formula & space group & system & method & remark & ionization potential (IP) [eV] \\
\hline
(010) AlBiTe₃ surface & P2₁/m, No. 11 & film 16.6 angstroms in thickness & MS0 & - & 5.28 \\
(112̄0) CoOsBaO₆ surface & P312, No. 149 & film 10.2 angstroms in thickness & r2SCAN+rVV10 & - & 5.86 \\
(110) NiPt₂Cs₂Se₄ surface & Fmmm, No. 69 & film 5.7 angstroms in thickness & HSE12s & - & 3.91 \\
(101) Ga₂Te₅ surface & I4/m, No. 87 & film 10.3 angstroms in thickness & r2SCAN & - & 5.46 \\
(100) Cd₄MgS₃Te₂ surface & I4̄m2, No. 119 & film 6.5 angstroms in thickness & AM05 & - & 5.21 \\
ScPS₄ & - & Sn-for-Sc substitution in a sheet, substituted fraction x = 1/6 & HSEsol & doubtful & 6.13 \\
MoTe₂ & - & Al-for-Mo substitution in a sheet, x_Al = 6.25% & PBEsol & - & 4.75 \\
(112̄0) SnMnTl₂Cl₆ surface & R3̄, No. 148 & film 14.8 angstroms in thickness & HSE12 & not the ground state & 6.68 \\
CdSn2S3 & Imm2 & sheet, 1 layer & HSE06 & - & 4.84 \\
(010) LaCO surface & C2/m, No. 12 & film 5.9 angstroms in thickness & LDA & - & 4.50 \\
(010) Al₂Ga₃N₂P₃ surface & Cm, No. 8 & film 3.6 angstroms in thickness & r2SCAN+D4 & - & 6.06 \\
Ca2BiF & P4/nmm & (100) surface, 11.6 Å film & optB88-vdW & - & 2.71 \\
(010) Al₂BAs₃ surface & Imm2, No. 44 & film 5.7 angstroms in thickness & LDA & - & 4.70 \\
(100) SnRuLi₂O₆ surface & Pnn2, No. 34 & film 4.9 angstroms in thickness & vdW-DF & - & 5.92 \\
(112̄0) Ga₃InP₃Sb surface & P3m1, No. 156 & film 4.0 angstroms in thickness & mBEEF & - & 5.86 \\
Mg3Hf2TiN6 & C2/m & (100) surface, 19.8 Å film & HSE06 & - & 4.40 \\